Calculated properties

Task: estimate the result of a mean-field microkinetic model on optB88-vdW//rev-vdW-DF2 (worse than guessing on published processes) for thermal ALD of RuAl on Al/Ru-terminated RuAl(110) from Ru(CO)5, then Al(C2H5)3 (doses: 10 Pa for 2 s then 100 Pa for 10 s, with 5 s purges) (remark: this model missed its lab check; growth from the precursor alone may be false; the model has no sink for the precursor's carbon, so any that stays limits growth; unlimited, CVD-like growth from an endless supply of gas, off the film's composition, with solid C favoured).
Answer: net Al deposition per ALD cycle at 400 °C 210000 atoms/nm² and net Ru deposition per ALD cycle at 400 °C 130000 atoms/nm²

Task: estimate the result of a mean-field microkinetic model on RPBE//rev-vdW-DF2 (worse than guessing on published processes) for thermal ALD of NiAl from NiCp(NO) first and Al(C2H5)3 second, on an Al-terminated NiAl(100) surface (doses: 10 Pa for 2 s then 100 Pa for 10 s, with 5 s purges) (remark: this model missed its lab check; growth from the precursor alone may be false; the precursor already loosens a ligand as it lands; the model has no sink for the precursor's carbon, so any that stays limits growth; saturation is unsure, as dense layers rebuild the surface; no growth of NiAl, with solid C favoured; that may be false, as this functional puts deposition too far uphill; the co-reactant alone keeps depositing its own metal; not yet steady).
Answer: net Al deposition per ALD cycle at 400 °C 0.00 atoms/nm² and net Ni deposition per ALD cycle at 400 °C 0.017 atoms/nm²